Simulation summary

r2SCAN with HSE06 band edges run on B1 Na2 O3 Rb1 (Pmmn, no. 59), native B interstitial (B_i), in the growth that favours it most (remark: further charges may be stable) finished: formation energy (charge +3, Fermi level at VBM) = -2.94 eV, formation energy (charge +2, Fermi level at VBM) = -0.76 eV, formation energy (charge +1, Fermi level at VBM) = 0.44 eV, formation energy (charge 0, Fermi level at VBM) = 3.30 eV
r2SCAN+rVV10 with HSE06 band edges run on Ba4Bi2O (I4mm), Gd on Ba's site, site 4b at 0 0.5 0.16, in the growth that favours it most (remark: further charges may be stable) finished: formation energy (charge +1, Fermi level at VBM) = -0.12 eV, formation energy (charge 0, Fermi level at VBM) = 0.94 eV
r2SCAN with HSE06 band edges run on La6 O12 W1 (R-3, no. 148), Gd-for-La substitution (GdLa), in the growth that favours it most (remark: further charges may be stable) finished: formation energy (charge +1, Fermi level at VBM) = -0.76 eV, formation energy (charge 0, Fermi level at VBM) = 0.15 eV
r2SCAN with HSE06 band edges run on Lu1 Nb1 O4 (P2/c, no. 13), Lu antisite on the Nb site (LuNb), in the growth that favours it most finished: formation energy (charge -1, Fermi level at VBM) = 4.59 eV, formation energy (charge -2, Fermi level at VBM) = 5.92 eV
r2SCAN with HSE06 band edges run on Ba1 O6 Pd1 Te1 (P312, no. 149), native O interstitial (O_i), in equilibrium with the phases into which the crystal would decompose finished: formation energy (charge +1, Fermi level at VBM) = 0.90 eV
r2SCAN with HSE06 band edges run on Cs1 F6 Sb1 (R-3, no. 148), Si-for-Sb substitution (SiSb), in the growth that favours it most finished: formation energy (charge 0, Fermi level at VBM) = 0.08 eV, formation energy (charge -1, Fermi level at VBM) = 4.73 eV
r2SCAN with HSE06 band edges run on beta-NaFeO2-type CdGeN2, Ge antisite on the Cd site (GeCd), in equilibrium with the phases into which the crystal would decompose (remark: further charges may be stable) finished: formation energy (charge +1, Fermi level at VBM) = -0.39 eV
r2SCAN with HSE06 band edges run on alpha-Y2TiO5, Ho-for-Y substitution (HoY), site 4c at 0.12 0.25 0.22, in the growth that favours it most finished: formation energy (charge 0, Fermi level at VBM) = 0.00 eV